Within GGA-PBEsol, Ga6PAs5 (space group C222) is found to have a wavenumber of the lowest-lying optical phonon at the Brillouin zone centre (negative if imaginary) of 71.98 cm⁻¹. Within HSE, SrMgAl4 (space group P6/mmm) is found to have a calculated band gap of 0.00 eV. Within r²SCAN-L, intermetallic MgTiPt6 (space group P4/mmm) is found to have a formation enthalpy of -0.76 eV per atom. Within r²SCAN, intermetallic TiRhPtAu (space group Pmmm) (in the ZrRhPtAu lattice) (remark: without LO-TO splitting) is found to have a top zone-centre optical mode of 169 cm⁻¹. AsNO (space group I2_12_12_1) was studied in r²SCAN, where its cell volume per atom equals 14.9 A^3/atom. ZnGeN2 (space group R-3m) (-1% (10-10) biaxial strain) was studied in GGA-PBEsol, where its E_strain equals 3.243 meV atom⁻¹ and its average in-plane stress (σ_xx + σ_yy)/2 (tensile > 0) equals -4.822 GPa. Within HSE, LaScInN3 (space group P2/m) is found to have a cell volume per atom of 14.2 A^3/atom. ScAlN2 (space group R-3m) (at 8 GPa) was studied in CHGNet 0.3.0+D3(BJ) (machine-learned potential), where its cell volume per atom equals 9.3 A^3/atom.